First-principles data

Bi2O2Te (space group I4/mmm) | HSE06 hybrid DFT | calculated bandgap: 0.33 eV
La2MgMnO6 (space group R-3, no. 148) | r2SCAN+U | volume: 11.7 A^3/atom
Hf5V2O13 (space group Cm) | DFT (PBE) | volumetric mass density: 7.28 g/cm³ | formation energy ΔE_cp relative to the most competing phases: 96 meV/atom | E_coh: 7.24 eV/atom | total DOS at the Fermi energy: 0.25 per eV per atom
NiTaReO6 (space group P4_2nm, no. 102) | r2SCAN meta-GGA | volume: 10.9 A^3/atom